According to PBEsol+DMFT, CaNi2As2 (P4/nmm, #129) ((001)-plane biaxial strain: -4.5%) has a largest lasting moment of a d shell in the paramagnet of 0.140 μB, a largest instantaneous moment of a d shell of 0.999 μB and a mass enhancement of the quasiparticles of 1.337.
According to r2SCAN+rVV10, Sn2GeSe6 (R-3) has a lattice constant a of 6.507 Å, a lattice constant c of 18.58 Å, a density of 5.731 g/cm³ and a mean distance to the nearest neighbour of 2.609 Å.
According to r2SCAN, TaTi (P4/nmm, #129) (+3% biaxial strain parallel to (100), zero out-of-plane strain) has a density of states within about 0.2 eV of the Fermi level of 1.828 states/eV per atom, a mean Fermi velocity of 3.094 10⁵ m/s, an energy relative to the unstrained cell of 26.95 meV/atom and a mean in-plane stress, positive in tension of 8.045 GPa.
At the PBEsol level, ordered Cu2Cd0.5Hg0.5Br4 (Amm2, #38) shows a volume of 26.3 Å³/atom.